1. amorphous-phase InGaZnO4, O atom (bonded to 2 Ga and 1 Zn; 2.18 Å from the defect) at interstitial H (charge +1; as a hydroxyl; nearest metals Ga at 2.5 Å, In at 2.6 Å, In at 2.8 Å, Zn at 2.8 Å and Ga at 2.8 Å): LAK on r2SCAN geometries (remark: such values missed their lab check; a learned potential made the glass) quadrupole coupling C_Q of ¹⁷O -2.97 MHz